Simulation summary

Q: What does r²SCAN give for the monoclinic Sc2Ni2Si (010) surface (space group C2/c) (10.0 Å thick film)?
A: The near-Fermi-level density of states (DOS, window half-width ≈ 0.2 eV) is 0.679 states/eV per atom.

Q: What does r²SCAN give for the tetragonal ScZrTi2P2 (100) surface (space group I4mm) (7.3 Å thick film)?
A: The near-Fermi-level density of states (DOS, window half-width ≈ 0.2 eV) is 0.935 states/eV per atom.